First-principles data

Calculations on hexagonal O9 Si3 Sr1 Zr1 (P-6c2) with r2SCAN yield an electrons per atom (filled shells, Zr 4d) of 1.7, a band centre from the valence band top (filled shells, Zr 4d) of -3.24 eV, an electrons per atom (filled shells, Si 3p) of 0.9, a band centre from the valence band top (filled shells, Si 3p) of -4.20 eV, an electrons per atom (filled shells, O 2p) of 5.1 and a band centre from the valence band top (filled shells, O 2p) of -2.43 eV.